Calculated properties

Task: estimate the ωB97M-V//PBE0-D3(BJ) result for gaseous Ru(Me-amd)2 (Me-amd: N,N'-dimethylacetamidinato).
Answer: E(BS singlet) − E(triplet) 32.1 kJ mol⁻¹

Task: estimate the GGA-PBEsol result for the band of the symmetric N-H stretch of NH2 bonded to Ge (one mode per cell) at the reacting site after the step NH3(g) → NH2* + H* (at the two atoms of one dimer (bare Ge and bare Ge)) on Si (001) (2×1 phase, H-capped elsewhere) (A_cell = 2.4 nm²) (remark: the product may have lower forms).
Answer: avg. bond length (stretching bonds) 1.024 Å

Q: What does RPBE//r2SCAN+rVV10 give for the reaction AsH3(g) → AsH2* + H* (dissociative adsorption; AsH2 goes to the Ga atom and H to the Ge atom) at the two atoms of one dimer (bare Ge and bare Ga) on clean Ge(001)-2x1 (lateral cell area of 2.56 nm²) (remark: r2SCAN+rVV10 missed its lab check on barriers; a higher saddle may lie on the way)?
A: The ΔE‡ measured from the infinitely separated reactants is 0.38 eV and the ΔE‡_rev is 1.08 eV.

Q: What does HSE give for C on O's site in HfSiO4 [I41/amd] (remark: the host's gap may be too narrow)?
A: The (4+/0) charge transition level above the VBM is 2.80 eV, the (4+/0) charge transition level below the CBM is 4.42 eV, the (0/1−) charge transition level above the VBM is 3.58 eV, the (0/1−) charge transition level below the CBM is 3.63 eV, the (1−/2−) charge transition level above the VBM is 4.70 eV and the (1−/2−) charge transition level below the CBM is 2.51 eV.

Task: estimate the ωB97X-D3(BJ) result for gaseous Ru(C4H6)(CO)3 (name: (butadiene)tricarbonylruthenium).
Answer: shortest distance from the central ruthenium atom to a ligand carbon atom 1.926 Å, maximum Ru–C distance (central atom to ligand) 2.180 Å, smallest angle subtended at ruthenium by two bonded carbon atoms 93 deg, largest ∠C–Ru–C 99 deg, smallest C-Ru-C4H6 angle 118 degrees and largest C-Ru-C4H6 angle 121 degrees

Q: What does RPBE give for a single Co atom adsorbed on Ti(0001) (remark: the same calculation in r2SCAN+rVV10 missed its lab check on metal adatoms; functionals disagree on its spin)?
A: The energy change on adsorbing an isolated atom on the surface (negative if bound) is -4.324 eV.

Task: estimate the ωB97M-V//ωB97X-D3(BJ) result for the gas-phase dissociation SiCl2(py) → SiCl2 + pyridine (py: pyridine) (remark: not checked against measurements).
Answer: bond dissociation energy at 0 K 1.00 eV

Q: What does r²SCAN give for a Zn atom (bonded to 5 O; 3.59 Å from the defect) at an O vacancy (charge +2; the missing O was bonded to 2 Ga and 1 Zn; nearest metals Ga at 2.1 Å, Zn at 2.4 Å, Zn at 3.1 Å, Ga at 3.2 Å and Zn at 3.5 Å) in amorphous InGaZnO_x (In/Ga/Zn molar ratio 1/1/2) (remark: such values missed their lab check; a learned potential made the glass; the sign means little, as η is near 1)?
A: The QCC C_Q for Zn-67 is 18.5 MHz and the electric field gradient asymmetry parameter is 0.98.

Q: What does rev-vdW-DF2 give for Rh(211) with adsorbed CHCHC(O)CHCC (remark: this method missed its lab check)?
A: The formation energy referenced to gas-phase CH₄, H₂O and H₂ is 6.45 eV.

Q: What does ωB97X-D3(BJ) give for the product-side complex along the gas-phase abstraction path from WOCl₄ + SiH₃ to WOCl₃ + SiH₃Cl (S = 1/2)?
A: The entropy change from the isolated reactants at 298 K and 1 bar is -132.0 J/(mol K), the Hirshfeld partial charge summed over the first reactant's atoms is -0.21 e and the excess of spin-up over spin-down electrons on the first reactant's atoms is 0.99.

Task: estimate the HSE06 on r2SCAN geometries result for an In atom (neighbours O at 2.05, 2.14, 2.20, 2.26 and 2.32 Å; nearest metal In at 3.29 Å; 3.48 Å from the defect) at an O vacancy (charge +1; the missing O was bonded to 3 In; nearest metals In at 2.3 Å, In at 2.4 Å, In at 2.8 Å, In at 3.0 Å and In at 3.2 Å) in amorphous In-Zn oxide (In:Zn = 5:1) (remark: not checked against measurements; a learned potential made the glass; it may ionize in a larger cell; this method's Ga and In couplings were 30 to 70% too small in two measured radicals; the isotropic part lacks core polarization; this form is never the stable one in HSE06).
Answer: isotropic hyperfine constant A_iso of ¹¹⁵In 173 MHz, principal value of A(¹¹⁵In) with the smallest magnitude 171 MHz, principal ¹¹⁵In hyperfine coupling constant of intermediate magnitude 172 MHz and principal value of A(¹¹⁵In) with the largest magnitude 176 MHz

Task: estimate the rev-vdW-DF2//r2SCAN+rVV10 result for the reaction Ru(acac)2(CO)2 → Ru(acac)2(CO)* + CO (Ru(acac)2(CO)2 = bis(acetylacetonato)dicarbonylruthenium) at a full inhibitor layer of bis(dimethylamino)dimethylsilane (bound by SiMe2(NMe2)2 + H* → SiC4H12N* + C2H7N; 2.1 per nm²) on amorphous SiO2 with 4.1 OH per nm² (1.45 nm² cell) (remark: not checked against measurements; one patch of a glass that a learned potential made; the slab has a lower form).
Answer: transition-state level, with the zero of energy at the separated reactants 1.76 eV, ETS − EIS, with the adsorbed state as initial state (IS) 2.50 eV, ΔETS = ETS(with inhibitor) − ETS(without inhibitor), best site on each surface 0.85 eV, ΔE_rxn (separated reactants → adsorbed products) 1.65 eV and net reaction energy with reactants and products at infinite separation 1.57 eV

Task: estimate the binary-encounter-Bethe (BEB) theory on Hartree-Fock orbitals with an ωB97M-V threshold result for gaseous Ta(vinyl)Cl4 (name: tetrachloro(vinyl)tantalum) (remark: not checked against measurements; Hartree-Fock's electronic state may differ from DFT's).
Answer: total electron-impact ionization cross section Q_ion(12 eV) 0.221 Å², total electron-impact ionization cross section Q_ion(15 eV) 1.99 Å², total electron-impact ionization cross section Q_ion(20 eV) 6.87 Å², total electron-impact ionization cross section Q_ion(30 eV) 13.5 Å², total electron-impact ionization cross section Q_ion(50 eV) 19.0 Å² and total electron-impact ionization cross section Q_ion(70 eV) 20.1 Å²

Task: estimate the PBE0-D3(BJ)//ωB97X-D3(BJ) result for gaseous Te(iPr)⁺ (triplet, cation of: isopropyltellurium) (remark: the singlet is spin-contaminated, so the true gap is probably about twice this).
Answer: singlet–triplet electronic energy gap (ES − ET) 0.36 eV

Q: What does r2SCAN+rVV10 give for the ligand transfer F* + Si(CH3)4 → CH3* + SiF(CH3)3, which hands CH3 to a top Zr atom (originally bonded to 5 F and 3 O) on F-covered monoclinic ZrO₂(-111), 18.0 F atoms/nm² (A = 1.33 nm² per surface cell) (remark: other bonds change too; the starting site has a lower form; the surface is metastable, as it has a lower form)?
A: The Bader charge of the reacting Zr at the TS is 2.65 e, the Bader charge of the reacting F at the TS is -0.76 e, the Bader charge of the reacting Si at the TS is 2.83 e and the Bader charge of the reacting C at the TS is -0.37 e.

Q: What does RPBE//rev-vdW-DF2 give for the Langmuir–Hinshelwood step cyclo[C(C(C)(CH₃))CCC(CH)CHCH](a) + O(a) → cyclo[C(C(C)(CH₃))CCC(C)CHCH](a) + OH(a) over Ru(0001)?
A: The transition-state energy relative to the separately adsorbed reactants is 1.69 eV.

Q: What does B2GP-PLYP-D3(BJ)//ωB97X-D3(BJ) give for dissociative electron attachment to gas-phase B(SH)₃ producing B(SH)₂⁻ and SH (remark: not checked against measurements)?
A: The 0 K thermochemical threshold energy is 3.20 eV.

Q: What does ωB97M-V//ωB97X-D3(BJ) give for gaseous As(OEt)3 (name: triethoxyarsine) (remark: the ion is at best metastable)?
A: The proportion of As 4p character in the extra electron's orbital in the optimised anion structure is 70 %, the proportion of O 2p character in the extra electron's orbital in the optimised anion structure is 25 % and the rms radius of the anion orbital holding the extra electron after geometry relaxation is 1.8 Å.

Task: estimate the ωB97X-D3(BJ) result for an intermediate of the gas-phase oxidative addition RhCp + Si2H6 → Rh(SiH3)2Cp (triplet, with both the old and the new bonds).
Answer: interatomic distance for the Si–Si bond that undergoes cleavage 2.30 Å, Mayer bond index of the scissile Si–Si bond 0.92, Rh-Si bond distance (bond that forms during the reaction) 2.50 Å and Mayer bond order of the new Rh–Si bond made by the reaction 0.47

Task: estimate the r²SCAN result for Ti_Al at the Σ3 (112)[1-10] STGB in CsCl-type RhAl (on an Al site at a distance of 1.3 Å from the grain boundary plane, 1 solute atom per 0.87 nm² of boundary) (remark: not checked against measurements).
Answer: segregation energy relative to a substitutional site in bulk RhAl (negative = favorable segregation) -0.11 eV

Task: estimate the rev-vdW-DF2 result for the HCOOH* + Cl* → HCOO* + HCl* step on the (111) surface of Mo (remark: this method missed its lab check; freeing the products takes more than this barrier; no saddle, and the path may rise further; a reactant or product has no intact minimum).
Answer: peak energy of the proposed reaction pathway with respect to the separately adsorbed reactants 1.11 eV

Q: What does rev-vdW-DF2 give for P-covered NiAl(110) surface with Al/Ni termination (atomic P adlayer) (lateral cell area: 0.94 nm²) (remark: not checked against measurements)?
A: The average formation energy per adsorbate with respect to PH₃ and H₂ gases, 14.9 adsorbates/nm² is -0.53 eV and the average formation energy per adsorbate with respect to PH₃ and H₂ gases, 17.0 adsorbates/nm² is -0.48 eV.

Task: estimate the harmonic transition-state theory on RPBE//rev-vdW-DF2 result for the reaction SiI3OH* → SiI2OH* + I* on Si-terminated tetragonal WSi2(112) (remark: the reactant is unbound in this method, so this means little).
Answer: log10 of the forward rate coefficient in s⁻¹ at 200 °C 11.3, log10 of the forward rate coefficient in s⁻¹ at 300 °C 11.6 and log10 of the forward rate coefficient in s⁻¹ at 400 °C 11.8

Task: estimate the DD-PBE0 result for one Cl atom replacing one O atom in a-InGaZnO₄ cooled at a rate of 270 K ps⁻¹ (remark: a learned potential made the glass; not checked against measurements; some of its traps are shallow in r2SCAN, and may ionise in a larger cell).
Answer: spread (1σ) of the +1/-1 defect transition level over sites 0.17 eV